First-principles data

At the r2SCAN level, Sr₂Co₂Ge₂N (C2/m) shows a max. atomic-sphere spin moment ms of 1.19 Bohr magnetons. According to r2SCAN+rVV10, Ba2BiMnSe5 (Cmc21) has a magnetization M of 0.4 μB/atom. At the r2SCAN+U level, K₄MnO₄ (P1̄) shows an average electron effective mass of 4.30 m0. According to r2SCAN+U shifted to the HSE06 gap, LaNbVO₆ (C2) has an E_onset (direct absorption, α = 1/μm) of 3.07 eV, a calculated absorption onset energy minus bandgap of 0.03 eV, an E_onset (direct absorption, α = 10/μm) of 4.76 eV, an α_direct at λ = 589 nm of 0.00 per μm and an ideal solar cell efficiency for a 0.5 μm thick absorber with direct absorption only of 2.2 %. According to r2SCAN, the 119Sn Mössbauer spectrum of CeRhSn2 (Cmcm) has a site-averaged isomer shift δIS (CaSnO₃ or SnO₂ reference) of 1.86 mm/s. According to HSE06, CsMgCoH₆ (P312) has a calculated direct band gap of 4.23 eV and a calculated band-gap energy (incl. SOC) of 4.12 eV. At the r2SCAN level, Sr₃In₄Pb (Cmcm) shows an ε″ (interband, 3 eV) of 14 and an ε″ (interband, 5 eV) of 3.9. According to r2SCAN, Na2Ta4O11 (R-3c) has a Ta 5d PDOS per atom integrated over occupied states of 2.3, a centroid of the occupied Ta 5d PDOS (E_VBM = 0) of -3.65 eV, an O 2p PDOS per atom integrated over occupied states of 4.9 and a centroid of the occupied O 2p PDOS (E_VBM = 0) of -2.22 eV.